1. second transition state in the aqueous cleavage of the Si-N bond of Si(SiH3)(NH2)2-NHSiH3 (a cluster model of silicon-rich nitride) by water, 3 further explicit waters, in pure water, associative path; at this point: H transfer: ωB97M-V/SMD//B3LYP-D4 WBI of the Si–N bond to the leaving group 0.50, intrinsic atomic orbital partial charge on the central silicon atom 1.38 e, leaving-nitrogen IAO charge -1.02 e
2. HCl adsorbed on the Al/Ni-terminated NiAl(110) surface: rev-vdW-DF2 (remark: this method missed its lab check on binding energies) harmonic free energy of adsorption at 10 Pa and 200 °C 0.70 eV, harmonic free energy of adsorption at 10 Pa and 300 °C 0.89 eV, harmonic free energy of adsorption at 10 Pa and 400 °C 1.08 eV
3. clean TiO2 anatase (101), reaction MoO2Cl2 → MoO2Cl* + Cl* (dissociative adsorption), 1.16 nm² surface cell: HSE06-D3(BJ)//r2SCAN+rVV10 (remark: not checked against measurements) adsorption energy of the reactant before it reacts (negative values mean binding) -1.72 eV, E(product) − E(separated reactants) -1.96 eV
4. H/Si(100), coverage 10.2 H nm⁻², adsorbed on the clean p(2×2) buckled-dimer reconstruction, reaction 1/2 H2(g) → H(surface), 1.18 nm² surface cell: rev-vdW-DF2//r2SCAN+rVV10 (remark: r2SCAN+rVV10 missed its lab check on metals; a rebuilt layer, which a real surface needn't reach) mean reaction energy between zero coverage and this coverage -0.67 eV, interval-averaged reaction energy (coverage from 8.5/nm² to the current coverage) -0.12 eV
5. the reaction ZrCp2* → Zr(Cp)* + (Cp)* on Si-terminated ZrSi2(021) (axes c < a < b): harmonic transition-state theory on r2SCAN+rVV10//rev-vdW-DF2 (remark: the same calculation in rev-vdW-DF2 missed its lab check on barriers; DFT didn't follow the whole path) log₁₀ of the forward rate constant kf (s⁻¹) at 200 °C 0.5, log₁₀ of the forward rate constant kf (s⁻¹) at 300 °C 2.8, log₁₀ of the forward rate constant kf (s⁻¹) at 400 °C 4.5, log10 of the reverse reaction rate per site in s⁻¹ at unit coverages and 300 °C 0.2
6. clean TiN(100), reaction MoCp2H2 → C10H11Mo* + H* (by C-H scission, with the H going to the surface's N; MoCp2H2 = bis(cyclopentadienyl)dihydridomolybdenum), 1.16 nm² supercell: RPBE//r2SCAN+rVV10 (remark: r2SCAN+rVV10 missed its lab check on barriers; a higher saddle may lie on the way; crowded by its periodic images; the adsorbed molecule has a nearly broken bond) activation energy Ea referenced to the adsorbed state 1.38 eV
7. OH-terminated amorphous SiO2 (4.1 OH nm⁻²), reaction O-H* + Hf(NMe2)4 → O-Hf(NMe2)3* + HNMe2 (Hf(NMe2)4 = tetrakis(dimethylamido)hafnium) at a full inhibitor layer of butyl(dimethylamino)dimethylsilane (bound by SiMe2(nBu)(NMe2) + H* → SiC6H15* + C2H7N; 2.1 per nm²), less one molecule per cell,, 1.45 nm² supercell: rev-vdW-DF2//r2SCAN+rVV10 (remark: not checked against measurements; from a constrained structure, not a true saddle; one patch of a glass that a learned potential made; the slab has a lower form) ΔETS (vs. separated reactants) -0.88 eV, activation energy Ea referenced to the adsorbed state 0.13 eV
8. alpha-Al2O3 in R-3c, C on O's site next to Ga on Al's site, charge +2, C1 symmetry, local vibrational mode: the only one: DFT-r2SCAN (remark: its lab check passed, but had no case like this) ¹²C→¹³C isotope shift of the harmonic frequency for the defect's C atom -25.5 cm⁻¹, harmonic isotopic shift on replacing ¹⁶O with ¹⁸O at a site 1.52 Å from the defect's C -5.2 cm⁻¹
9. OH-terminated amorphous HfO2 (6.7 OH nm⁻²), methylsilane adsorbed, 1.19 nm² supercell: r2SCAN+rVV10 (remark: one patch of a glass that a learned potential made) shortest distance from the molecule's H to the surface's Hf 2.61 Å, net molecular charge in the adsorbed state (Bader partitioning) 0.01 e
10. the aqueous cleavage of the Si-H bond of Si(GeH3)2F-H (a cluster model of SiGe) by OH⁻, 3 further explicit waters, etchant at 1 mol/L, associative path: r2SCAN-D4/SMD//B3LYP-D4 (remark: this method missed its lab check) Gibbs energy change ΔG for forming the prereaction complex from the separated reactants at 25 °C 37.3 kJ/mol, Gibbs free energy change for forming the intermediate adduct from the separated reactants at 25 °C -24.0 kJ/mol, ΔG‡ of TS2 measured from the separated reactants at 25 °C (Si–H scission and 2 H transfers) 18.1 kJ/mol, free energy of the product complex with respect to the isolated reactants at 25 °C -100.2 kJ/mol
11. gas-phase reaction Si(CH3)3(OCH3) + HOSiH2OSiH2OH → Si(CH3)3(OSiH2OSiH2OH) + CH3OH, second reactant: a molecular model of a pair of neighbouring silanols; surface modeled: silica: transition-state theory with Eckart tunneling on ωB97M-V//ωB97X-D3(BJ) (remark: not checked against measurements; a proton relay through the neighboring OH wasn't searched, and can be far lower) log₁₀ reaction probability per collision (100 °C, high-pressure limit) -20.1, log₁₀ reaction probability per collision (200 °C, high-pressure limit) -17.4, log₁₀ reaction probability per collision (300 °C, high-pressure limit) -15.7, log₁₀ reaction probability per collision (400 °C, high-pressure limit) -14.5
12. cubic diamond (C), F_C, charge state -1, 2 unpaired electrons, free-carrier scattering neglected: r2SCAN + T-matrix and Boltzmann transport (remark: this method missed its lab check on dopants that give free carriers; leaves out scattering by the defect's spin or reorientation) defect concentration nd that lowers κL by 10% at 300 K 1.7e+18 cm^-3, defect concentration nd that lowers κL by 50% at 300 K 2.2e+19 cm^-3